{"formula": "LuNbO4", "sg": "P2_1, #4", "xc": "DFT-PBE", "average distance d_avg from Lu to the 7 nearest atoms [angstrom]": 2.254}
{"formula": "Lu3YO6", "sg": "Pm", "xc": "DFT-PBEsol", "average distance d_avg from Lu to the 7 nearest atoms [angstrom]": 2.316}